BiAl(BO3)2 [C2] / DFT-HSE06 / calculated least direct gap: 5.92 eV / calculated band gap with spin-orbit coupling: 5.22 eV / density: 4.07 g/cm³ / energy above competing phases: 8 meV/atom
LuMg8Sb7F40 [No. 1], NM calculation / DFT-r2SCAN / density: 4.32 g/cm³ / cohesive energy: 4.42 eV/atom
Fe2Pt5 (201) [No. 15] / DFT-r2SCAN / surface energy: 1.66 J/m2
Y3Co3Si7 [Amm2] / DFT-r2SCAN / energy of formation: -0.69 eV/atom
K2Lu(CO3)(PO4) [No. 11] / r²SCAN+U, at the ground state's structure / estimated depth of Ce³⁺'s 5d level below the conduction band: 0.80 eV
Ca3Nb2O8 [No. 166] / DFT-HSE06 / calculated least direct gap: 5.84 eV / calculated band gap with spin-orbit coupling: 5.84 eV
WRh5 [No. 65], He_i / DFT-r2SCAN / binding energy of one added He atom: -4.68 eV / volume that one added He atom takes up: 7.8 Å³ / change of the cell's net moment with one He atom added: 0.00 μB
BaCa26(O2)27 [No. 139] / DFT-r2SCAN / density: 3.44 g/cm³ / energy above competing phases: 88 meV/atom / cohesive energy: 4.66 eV/atom